DFT results

compound; symmetry; system; functional; remark; result
a shorted capacitor of polar (Pca21) ZrO2 (001) between Si-ended WSi2(001) electrodes; -; 8 cation planes thick, tetragonal WSi2 strained to fit the film, abrupt single-domain model, polarization counted from cubic fluorite, polarized from bottom to top, with one O moved from the film's outermost layer into the electrode at the bottom interface, one per 53 Å², neutral cell, planes counted from the interface that the polarization points away from; r2SCAN+rVV10; not checked against measurements; "defect-induced band shift relative to the Fermi level in cation plane 7 -0.03 eV; defect-induced band shift relative to the Fermi level in cation plane 8 -0.01 eV"
low-density amorphous InGaZnO₄ (5.53 g/cm³); -; O atom (neighbours Zn at 1.96 Å (which has 4 O), Zn at 2.09 Å (4 O), In at 2.11 Å (5 O), In at 2.30 Å (5 O)), defect-free, quenched sample 7, 1 eV broadening, energy scale calibrated to ZnO's measured peak; r2SCAN with half a core hole; "such values missed their lab check; a learned potential made the glass"; "onset of the O K-edge absorption (where the cross-section reaches 0.25 Mb) 531.60 eV; centroid of the O K-edge absorption (over 528 to 548 eV) 538.25 eV; peak energy of the O K-edge absorption (1st of 2 peaks) 534.1 eV; peak energy of the O K-edge absorption (2nd of 2 peaks) 537.4 eV"
the reaction CpH* → (Cp)* + H* on Al/Cu-terminated η2-CuAl(001) (axes b < c < a); -; -; harmonic transition-state theory on r2SCAN+rVV10//rev-vdW-DF2; the same calculation in rev-vdW-DF2 missed its lab check on barriers; "log10 of the forward rate constant in s⁻¹ (200 °C) 4.6; log10 of the forward rate constant in s⁻¹ (300 °C) 6.2; log10 of the forward rate constant in s⁻¹ (400 °C) 7.3; log10 of the backward rate constant in s⁻¹ (300 °C, per site at unit coverages) 6.2; log10 of the reaction probability per collision from the gas (300 °C) 0.0"
Mg-Ti co-doped wurtzite GaN with 16.7% Mg and 16.7% Ti on the cation sites; -; (0001) film at -2% biaxial strain, one quasi-random Ga32Mg8Ti8N48 cell, lowest unconstrained path found for polarization reversal in 48 formula units; r2SCAN+rVV10; -; "volume per cation site (at the transition state) 23.25 Å³; c/a ratio (at the transition state) 1.695; computed band gap (at the transition state) 1.93 eV"
reaction MoCp2Cl2(g) + 5/4 H2O(g) → Mo(s) + 7/4 CpH(g) + 5/4 CO(g) + 2 HCl(g); -; -; optB88-vdW//rev-vdW-DF2; this method missed its lab check, putting depositions too far uphill; "electronic reaction energy 3.13 eV; reaction free energy with each gas at 1 bar (200 °C) 0.65 eV; reaction free energy with each gas at 1 bar (300 °C) 0.21 eV; reaction free energy with each gas at 1 bar (400 °C) -0.22 eV"
wurtzite ZnO with Ca on 50% of the cation sites; -; stress-free, one quasi-random Zn24Ca24O48 cell; r2SCAN; not checked against measurements; electromechanical coupling kt² 33.0 %
gallium zinc oxide (amorphous, 5 Ga per 1 Zn); -; "Zn atom (bonded to 4 O; 3.74 Å from the defect) at an O vacancy holding one H (charge -1; as H on metal; the missing O was bonded to 3 Ga; nearest metals Ga at 1.6 Å, Ga at 1.7 Å, Ga at 2.1 Å, Ga at 3.2 Å and Ga at 3.6 Å)"; LAK on r2SCAN geometries; "such values missed their lab check; a learned potential made the glass; metals trap two of the electrons; the sign means little, as η is near 1"; quadrupole coupling C_Q of ⁶⁷Zn 18.0 MHz
trimolybdenum silicide (Mo₃Si); #223; In diffusing by the vacancy mechanism, on Mo's site, paired with a vacancy of Mo; PBEsol on r2SCAN geometries; "the same calculation in r2SCAN missed its lab check; an upper bound"; activation energy of diffusion at a fixed vacancy concentration 1.82 eV
aqueous oxidation of the Si-Si bond of SiF3-SiH2PH2 (a cluster model of phosphorus-doped silicon) by H2O2; -; 3 further explicit waters, etchant at 1 mol/L, multistep oxidation; ωB97M-V/SMD//B3LYP-D4; "this method missed its lab check; the change with temperature is unreliable"; "Gibbs energy barrier at 80 °C (largest rise from the reactants or any minimum reached first) 71.4 kJ/mol; log10 of the Eyring rate per bond in s⁻¹ (80 °C, 1 mol/L of etchant) 2.3"
Nb4N3; I4/mmm; dissolved Mg, rich limits set by the pure elements or spontaneous vacancies, ignoring other compounds; optB86b-vdW on r2SCAN geometries; not checked against measurements; "equilibrium activation energy of diffusion as an interstitial, from its most stable site (Nb-rich) 8.76 eV; equilibrium activation energy of diffusion as an interstitial, from its most stable site (N-rich) 10.77 eV"
interstitial Fe atom in organosilicate glass (SiCOH) with 25% CH₂ bridges; -; mean over cells' lowest sites; DD-PBE0 on r2SCAN geometries; "not checked against measurements; the glass is a bond-switching model"; "transition level above valence band (+2/+1) 3.87 eV; transition level above valence band (+1/0) 4.26 eV; transition level above valence band (0/-1) 6.82 eV"
indium zinc oxide (amorphous, 5 In per 1 Zn); -; O atom (bonded to 4 In at 2.08 to 2.58 Å), defect-free, quenched sample 7; LAK on r2SCAN geometries; "such values missed their lab check; a learned potential made the glass"; quadrupole coupling C_Q of ¹⁷O 4.23 MHz
tungsten carbide (WC); #187; Pt diffusing by the vacancy mechanism, on W's site, paired with a vacancy of W, rich limits set by the pure elements or spontaneous vacancies, ignoring other compounds; PBEsol on r2SCAN geometries; "the same calculation in r2SCAN missed its lab check; diffusion in real samples may be far faster"; "activation energy of diffusion with equilibrium vacancies (W-rich) 10.03 eV; activation energy of diffusion with equilibrium vacancies (C-rich) 9.53 eV"
monoclinic zirconia; #14; Al(Zr)-Cl(O) associate, charge +1, spin 1/2, on the O site with 3 Zr at a mean 2.09 Å, about C1 symmetry, nucleus: Zr with 7 O at 2.01 to 2.41 Å, 2.17 Å from the atom with the most spin; r2SCAN on HSE06 geometries; "this charge is never the stable one; the isotropic part lacks core polarization; in a test radical the isotropic part was over 25% off the all-electron value"; axial ⁹¹Zr hyperfine coupling b (A∥ = a + 2b) -0.32 MHz
BaTiO₃ in the perovskite structure with 2 Sr and 2 Hf substituting for Ba and Ti, respectively, per 8 f.u.; -; one quasi-random cell, stress-free, space group Cm, pseudocubic axes a ≤ b ≤ c; LDA; not checked against measurements; "lattice constant a 3.961 Å; lattice constant b 3.961 Å; lattice constant c 4.027 Å; volume per formula unit 63.20 Å³; mean bond angle at the anions that join octahedra 173.7 degrees; largest deviation of a cell angle from 90° 0.2 degrees"
interstitial Pb atom in amorphous hydrogenated silicon nitride, a-SiN:H, containing 20 at.% H; -; charge +2, Fermi level at mid-gap, mean over cells' lowest sites; r2SCAN; "not checked against measurements; the glass is a bond-switching model; the guest binds to a flaw of the glass in some cells"; "solution energy (against bulk Pb) 2.46 eV; solution energy (against a free Pb atom) -0.36 eV"
adsorbate-free In₀.₅Ga₀.₅As(110); -; recoil ejection of Ga from the surface, kick 25° from the outward normal at a random open azimuth to the Ga atom, which has 3 Ga-As bonds to the surface and lies 0.84 Å below the highest atom, 1.46 nm² cell at 0 K; r2SCAN molecular dynamics; not checked against measurements; "outward kinetic energy left to the Ga once it has escaped (estimated after a recoil of 7.027 eV) 0.07 eV; outward kinetic energy left to the Ga once it has escaped (estimated after a recoil of 7.603 eV) 0.60 eV; outward kinetic energy left to the Ga once it has escaped (estimated after a recoil of 9.368 eV) 2.03 eV"
monoclinic hafnium oxide; -; Cr(Hf) defect, charge -1, 3 unpaired electrons, no free-carrier scattering, 1e20 defects/cm³, averaged over directions; r2SCAN + T-matrix and Boltzmann transport; "this method missed its lab check on dopants that give free carriers; the defect's scattering is probably a little low; leaves out scattering by the defect's spin or reorientation; the host's anharmonic force constants fit less well than usual"; lattice thermal conductivity at 300 K (with only the defect's force-constant change) 11.9 W/(m K)
gas-phase dissociative ionization e⁻ + MoCl5(OSiMe3) → MoCl4(OSiMe3) + Cl⁺ + 2 e⁻; -; -; B2GP-PLYP-D3(BJ)//ωB97X-D3(BJ); not checked against measurements; thermochemical threshold energy at 0 K 14.51 eV
H transfer from adsorbed HCOOH to the surface, leaving adsorbed HCOO, on Rh(211) already bearing 1.7 MeCp ligands per square nanometer; -; 1.78 nm² cell; r2SCAN+rVV10//rev-vdW-DF2; "the same calculation in rev-vdW-DF2 missed its lab check on clean surfaces' barriers; the layer has a lower arrangement that the search missed; the slab's lower magnetic state isn't used; the clean surface's cell may differ in width"; energy of the transition state less that on the clean surface, both relative to the gas -0.09 eV
hydroxylated α-Al2O3(0001), with 15.3 bridging OH per nm²; -; "C atom (in C2CoO2; bonded to O and Co; one of 2 alike) of the adsorbed product of the step O-H* + CoCp(CO)2 → O-Co(CO)2* + CpH, coverage 0.73 per nm²"; r2SCAN on r2SCAN+rVV10 geometries; the product may have lower forms; "Bader charge of C (ground state) 0.96 e; range of the initial-state C 1s shifts over the like atoms (highest less lowest) 0.19 eV"
isolated slab with 6 metal-atom layers built from bulk ferroelectric Pca21 ZrO₂ in the (001) orientation; -; polar axis c, 1×2 cell, with 2 × (OH⁻ added on the positive face and H⁺ added on the negative face), doped with 1 La for Zr and 1 F for O per 53 Å² cell, dopants in the middle layers; r2SCAN+rVV10; "not checked against measurements; sensitive to the arrangement of H; the k-mesh can miss a band edge"; "ionisation energy (polarization's positive face) 6.83 eV; ionisation energy (polarization's negative face) 6.94 eV; electron affinity (polarization's positive face) 2.87 eV; electron affinity (polarization's negative face) 2.99 eV; computed band gap (counting any surface states) 3.95 eV"
one K atom on free-standing single-layer h-BN with a one-ring hole of six atoms, mono-H-terminated at its 6 rim atoms; -; where it lands; r2SCAN+rVV10; -; shortest K-H distance 3.07 Å
Se replacing a dangling-bond N atom whose back-bonds go to two Si and one Ga, near an interface of Si₃N₄ on polar Al₀.₂₅Ga₀.₇₅N; -; 1.3 Å into the amorphous Si3N4 from interface 1, the metal face, (0001), of Al0.25Ga0.75N against Si3N4; HISS; "one site in one model; the defect moves or rebonds away from this site; the same calculation in HSE06 missed its lab check"; transition level above valence band of Al0.25Ga0.75N (+2/0) 1.66 eV